Simulation summary

Calculations on CaP₂GeO₆ (space group R3̄) with PBEsol (remark: doubtful: the cell's symmetry or starting geometry may have kept it from a lower structure) yield a heat of formation of -1.87 eV/atom.
Calculations on CdHg₃MgTe₅ (space group R3m) with PBEsol yield a heat of formation of -0.32 eV/atom.
With r2SCAN+D3(BJ), we obtain for Zr₃Se₂Te₄ (space group P3̄m1) a heat of formation of -1.22 eV/atom.
Calculations on HfSn₂S₆ (space group P3̄1m) with LDA (remark: doubtful: it includes the strain energy of another functional's geometry) yield a heat of formation of -0.83 eV/atom.
Calculations on Co2Cu4AgPt (space group Pmm2) with MACE-MPA-0 (machine-learned potential) yield a heat of formation of 0.12 eV/atom.
Calculations on Pb₃Cd₂Te₅ (space group R3̄m) with TM (remark: doubtful: it includes the strain energy of another functional's geometry) yield a heat of formation of -0.34 eV/atom.
With PET-OMAD-S (machine-learned potential), we obtain for Ga₃BPAs₂Sb (space group P1) a heat of formation of -0.13 eV/atom.
With LDA, we obtain for C6H4BCl3N2Se (space group C2/m) (remark: doubtful: it includes the strain energy of another functional's geometry) a heat of formation of -0.30 eV/atom.
Calculations on AuSn₂Bi (space group P2₁/m) with OFR2 (remark: doubtful: it includes the strain energy of another functional's geometry) yield a heat of formation of 0.01 eV/atom.
With HSE06, we obtain for RuCo₂NiAl₄ (space group P4/mmm) (remark: doubtful: it includes the strain energy of another functional's geometry) a heat of formation of -0.69 eV/atom.
With HSE06, we obtain for Zr₃TaAu₈ (space group Immm) (remark: doubtful: it includes the strain energy of another functional's geometry) a heat of formation of -0.42 eV/atom.
With rev-vdW-DF2, we obtain for WSnSSe3 (space group Cm) a heat of formation of -0.34 eV/atom.
Calculations on RbFeCl₃ (space group Pm3̄m) with MACE-MPA-0 (machine-learned potential) yield a heat of formation of -1.31 eV/atom.
With HSE06, we obtain for HfMn₂Ni₉ (space group P4/mmm) (remark: doubtful: it includes the strain energy of another functional's geometry) a heat of formation of -0.31 eV/atom.
Calculations on PbMo₆C₃Ge₄ (space group R3m) with PBEsol yield a heat of formation of 0.57 eV/atom.
With PET-OMat-S (machine-learned potential), we obtain for TiNb11 (space group Cmmm) a heat of formation of 0.01 eV/atom.
With PET-OMAD-S (machine-learned potential), we obtain for YAu₄Cu₂ (space group I4/mmm) a heat of formation of -0.39 eV/atom.
Calculations on TiCr2B4 (space group Immm) with PBEsol yield a heat of formation of -0.75 eV/atom.
Calculations on Y₂Ge₃Si₂ (space group C2/m) with r²SCAN yield a heat of formation of -0.45 eV/atom.
Calculations on Na₃BrI₂ (space group Cm) (P1 configuration) with PBEsol yield a heat of formation of -1.41 eV/atom.
Calculations on TmFeGe2O7 (space group C2/m) with PBE+U yield a heat of formation of -2.50 eV/atom.
With PET-OMAD-S (machine-learned potential), we obtain for Ba₂AgPd₃Al₄ (space group P4̄m2) a heat of formation of -0.53 eV/atom.
With PBEsol, we obtain for Ba₃Ag₃AlCd₂Ge₆ (space group F222) a heat of formation of -0.40 eV/atom.
Calculations on VPdPt (space group Fddd) with r2SCAN+SOC (remark: doubtful: it includes the strain energy of another functional's geometry) yield a heat of formation of -0.46 eV/atom.